* reaction Ru(Me-amd)(CO)* → Ru(CO)* + Me-amd* on Ru(10-15), Me-amd: N,N'-dimethylacetamidinate: RPBE//rev-vdW-DF2 (remark: this method puts whole depositions too far uphill) ΔE of reaction with adsorbates at infinite separation -0.34 eV
* dissociation step *SiH2OH → *SiH2 + *OH on the (321) facet of Mo: rev-vdW-DF2 (remark: not checked against measurements) ΔE of reaction with adsorbates at infinite separation -0.65 eV